| Crystal | Symmetry | System | Method | Remark | Result |
|---|---|---|---|---|---|
| monoclinic ZrO2 | P21/c | N on O's site next to a vacancy of O, in its lowest form at each charge | DFT-HSE06 | not checked against measurements | relaxation volume for q = +1, E_F at the VBM 0.7 Å3; relaxation volume of the defect with charge +1, electron chemical potential at the CBM 0.1 Å3; dE_f/dε_∥ ((001) biaxial strain, tension positive, charge state +1, E_F = E_VBM) 26 meV/%; linear coefficient of E_f(ε) for uniaxial stress in the [100] direction, ε > 0 in tension, charge state +1, ε_F at the VBM 15 meV/% |
| gas-phase oxidative addition of Si2H6 to [Ir(acac)(cod)] to give [Ir(SiH3)2(acac)(cod)] | - | acac: acetylacetonate, cod: 1,5-cyclooctadiene | transition-state theory with Eckart tunneling on PW6B95-D3(BJ)//ωB97X-D3(BJ) | the same calculation in ωB97M-V missed its lab check on rates; may be far slower at low pressure | log₁₀ of the rate coefficient in cm³ molecule⁻¹ s⁻¹ at 100 °C in the high-pressure limit -20.3; log₁₀ of the rate coefficient in cm³ molecule⁻¹ s⁻¹ at 200 °C in the high-pressure limit -19.2; log₁₀ of the rate coefficient in cm³ molecule⁻¹ s⁻¹ at 300 °C in the high-pressure limit -18.5; log₁₀ of the rate coefficient in cm³ molecule⁻¹ s⁻¹ at 400 °C in the high-pressure limit -18.0 |
| thermal ALD of Al3Sc on Al/Sc-terminated Al3Sc(111) from ScCp3, then Al(CH3)2Cl, then H2 | - | doses: 10 Pa for 2 s then 100 Pa for 10 s then 100 Pa for 10 s, with 5 s purges | a mean-field microkinetic model on optB88-vdW//rev-vdW-DF2 (worse than guessing on published processes) | this model missed its lab check; the precursor already loosens a ligand as it lands; the model has no sink for the precursor's carbon, so any that stays limits growth; saturation is unsure, as dense layers rebuild the surface; no growth of Al3Sc, with solid C favoured; that may be false, as this functional puts deposition too far uphill; not yet steady | net number of Al atoms deposited per unit area per cycle at 200 °C -0.0053 atoms/nm²; net number of Sc atoms deposited per unit area per cycle at 200 °C 0.00 atoms/nm² |
| glassy Hf2Si2O5N2 | - | reaction Si-N + H2O → Si-OH + H-N of one molecule with one Si-N bond, averaged over 3 representative bonds | r2SCAN+rVV10 | barely checked against measurements; a learned potential made the glass; probably about 0.2 eV too low, to judge by coupled cluster on molecules; the search is unsure in glasses with a metal; many such bonds gave no path; at some sites the attacked bond doesn't fully break; at some sites a higher saddle may lie on the way | ΔE‡ (relative to the separated gas molecule and glass) 1.58 eV |
| a-InGaZnO4 model prepared by cooling at 270 K/ps | - | O atom (neighbours Zn at 1.93 Å (which has 4 O), Zn at 2.04 Å (4 O), Zn at 2.10 Å (3 O), In at 2.14 Å (5 O); 2.95 Å from the defect) at an O vacancy holding two H (charge 0; as two H on metals; the missing O was bonded to 3 Zn; nearest metals Zn at 1.6 Å, Zn at 2.1 Å, Zn at 2.3 Å, Zn at 3.1 Å and In at 3.7 Å) | LAK ΔSCF on r2SCAN geometries | not checked against measurements; a learned potential made the glass | O 1s core-level binding energy shift relative to the O average in the defect-free film 0.55 eV |
| otherwise clean Si(001)-2×1 | - | reaction SiH2Cl* → SiH2* + Cl* (decomposition of an adsorbed fragment; the group's Cl moves to a surface Si atom that is three or more bonds from its site, and its Si atom bonds to a surface Si atom that is two bonds from its site) at the two atoms of one dimer (Si-SiH2Cl and Si-Cl), 2.36 nm² cell | r2SCAN+rVV10 | a state with two lone dangling bonds may have a lower, spin-polarized form | zero-point vibrational energy (ZPVE) correction to the reaction energy 0.00 eV |
| rutile tin dioxide | - | Vac(O)–Vac(Sn) complex, charge -1, spin 1/2, about C1 symmetry, nucleus: Sn with 6 O at 2.06 to 2.09 Å, 3.58 Å from the atom with the most spin | DFT-HSE06 | the isotropic part lacks core polarization | smallest-magnitude principal value of the ¹¹⁹Sn hyperfine tensor 20.8 MHz; intermediate-magnitude principal value of the ¹¹⁹Sn hyperfine tensor 22.7 MHz; largest-magnitude principal value of the ¹¹⁹Sn hyperfine tensor 23.8 MHz |
| Nd-substituted polar orthorhombic ZrO2 with Nd on 12.5% of cation sites and 3.12% of the O sites vacant to compensate it | - | fully relaxed (zero stress), one Zr28Nd4O62 SQS realization, single ferroelectric domain, Voigt axes 1 ∥ long lattice vector and 3 ∥ P counted from fluorite | r2SCAN+rVV10 | not checked against measurements; the polar phase is strongly distorted | piezoelectric stress coefficient e33 0.02 C/m²; piezoelectric stress coefficient e31 0.13 C/m²; piezoelectric stress coefficient e32 -0.57 C/m²; piezoelectric stress coefficient e15 0.24 C/m²; piezoelectric stress coefficient e24 0.87 C/m² |
| clean Ru(0001) | - | O atom (bonded to C, and to Ru of the surface; one of 3 alike) of intact adsorbed tricarbonyl(1,3-cyclohexadiene)ruthenium, surface coverage 0.99 nm⁻² | RPBE ΔSCF on r2SCAN+rVV10 geometries | its lab check passed, but had no case like this; at best metastable, as a reacted form is lower | O 1s binding energy (referenced to the Fermi level, calibrated to one measured line) 530.89 eV |
| the reaction MoO2Cl2* + Si* → MoO2Cl* + SiCl* on Si-terminated Mo3Si(110) | - | - | r2SCAN+rVV10//rev-vdW-DF2 | this method puts whole depositions too far uphill | reaction energy with each species adsorbed separately -0.08 eV |
| Ir(111) with a quarter monolayer of O adsorbed at fcc hollows in a (2×2) pattern | - | Co atom (bonded to 5 C and Co) of intact adsorbed dicobalt hexacarbonyl tert-butylacetylene, surface coverage 0.98 nm⁻² | PBEsol ΔSCF on r2SCAN+rVV10 geometries | not checked against measurements; at best metastable, as a reacted form is lower; less sure for a transition metal in a compound | core-level Co 2p3/2 binding-energy shift (relative to Co bonded to 5 C and Co in gaseous CCTBA, after adding the adsorbate-free surface's work function) -1.13 eV |
| ordered Sc0.125Al0.875N | Cm, No. 8 | P(Sc), atomically ordered alloy | r2SCAN with HSE06 band edges | a further charge may be stable | highest stable defect charge state 2 e; lower end of the stable charge-state range 0.00 e |